DFT results

Crystal, System, Theory, Remark, Core-level N 1s binding-energy shift (relative to N bonded to 3 C in gaseous IMe) [eV]
"dried a-SiO2 with strained, exposed Si atoms and 1.4 free OH groups per nm²", "N atom (bonded to 3 C; one of 2 alike) of intact adsorbed 1,3-dimethylimidazol-2-ylidene, coverage = 0.69/nm2", PBEsol ΔSCF on r²SCAN+rVV10 geometries, "not checked against measurements; one small patch, and a learned potential made the glass; the surface is metastable, as it has a lower form", 1.56